Computed values

crystal, symmetry, system, theory, remark, principal ¹⁷O hyperfine value (smallest in size) [MHz], principal ¹⁷O hyperfine value (middle in size) [MHz], principal ¹⁷O hyperfine value (largest in size) [MHz], core-polarization part of the isotropic ¹⁷O hyperfine coupling [MHz]
baddeleyite (ZrO2), -, "Hf replacing Zr paired with Ti replacing Zr (HfZr–TiZr), charge -1, spin 1/2, about C1 symmetry, nucleus: O with 3 Zr at 2.14 to 2.25 Å and 1 Ti at 2.20 Å, 2.2 Å from the atom with the most spin", HSE06, -, -0.53, 3.59, 3.77, 0.01
monoclinic HfO2, P21/c, "Ti on Hf's site next to interstitial Li, charge -1, spin 1, about C1 symmetry, nucleus: O with 1 Li at 2.14 Å, 3 Hf at 2.16 to 2.22 Å and 1 Ti at 2.29 Å, 2.29 Å from the atom with the most spin", HSE06, -, -0.52, 1.26, 2.46, 0.28
ordered Hf0.5Zr0.5O2, Pc, "Mg replacing Hf paired with N replacing O (MgHf–NO), polar orthorhombic phase, Hf and Zr in alternate (001) planes, charge +2, spin 1/2, on the O site with 2 Hf and 1 Zr at a mean 2.11 Å, about C1 symmetry, nucleus: O with 2 Hf at 2.10 to 2.36 Å and 2 Zr at 2.22 Å, 3.64 Å from the atom with the most spin", HSE06, -, -1.31, -1.36, -5.13, 0.87
corundum (Al2O3), -, "C replacing O paired with Y replacing Al (CO–YAl), charge -1, spin 1/2, about C1 symmetry, nucleus: O with 4 Al at 1.85 to 1.96 Å, 2.65 Å from the atom with the most spin", HSE06, -, -19.5, -19.6, -32.4, 2.92
beta-Ga2O3, -, "C replacing O paired with Sn replacing Ga (CO–SnGa), charge 0, spin 1/2, on the Ga site with 6 O at a mean 2.00 Å and the O site with 3 Ga at a mean 1.87 Å, about Cs symmetry, nucleus: O with 3 Ga at 1.86 to 1.95 Å, 2.99 Å from the atom with the most spin, mean of 2 alike", HSE06, this charge is never the stable one, -3.73, -3.89, -11.0, 1.66
low quartz (SiO2), -, "Hf replacing Si paired with interstitial O (Hf_Si–O_i), charge +2, spin 1, about C1 symmetry, nucleus: O with 2 Si at 1.62 Å, 2.78 Å from the atom with the most spin", HSE06, -, -1.80, -1.85, -6.10, 0.88